Calculations on the (110) face of tetragonal AgGaSc2 (#123) (film thickness 9.3 Å) with PBEsol yield a computed band-gap energy of 0.00 eV.
With PBEsol+DMFT, we obtain for Rh2In2Sn (P-3m1) a computed band-gap energy of 0.00 eV.
Calculations on the (11-20) surface of CaPtGa (P-6m2) (6.4 Å film) with HSE06 yield a computed band-gap energy of 0.00 eV.
With HISS, we obtain for the (100) surface of Al3PAs2 (C2) (11.9 Å film) a computed band-gap energy of 2.03 eV.
Calculations on the (010) face of monoclinic F6K3La (#12) (film thickness 6.7 Å) with r2SCAN yield a computed band-gap energy of 6.34 eV.
With SG4, we obtain for the (010) surface of LuB2C (Pbam) (13.5 Å film) a computed band-gap energy of 0.00 eV.
With HSE06, we obtain for the (010) surface of La2AlSi (Amm2) (6.7 Å film) a computed band-gap energy of 0.00 eV.
Calculations on the (110) face of tetragonal MoNTa (#129) (film thickness 4.3 Å) with HSE06 yield a computed band-gap energy of 0.00 eV.
Calculations on the (110) face of orthorhombic As2BaCaZn (#36) (film thickness 12.5 Å) with vdW-DF-C09 yield a computed band-gap energy of 1.07 eV.
Calculations on the (100) face of orthorhombic CoIr3 (#44) (film thickness 8.1 Å) with HSE06 yield a computed band-gap energy of 0.00 eV.
With HSE06, we obtain for a film, in (100) orientation, of AsPdRh (roughly 8 angstroms thick, using the ordered phase's crystallographic axes, outermost rhodium atoms replaced by copper) a computed band-gap energy of 0.00 eV.
Calculations on the (110) face of tetragonal Ir2Sc3Zn (#123) (film thickness 6.7 Å) with HSE06 yield a computed band-gap energy of 0.00 eV.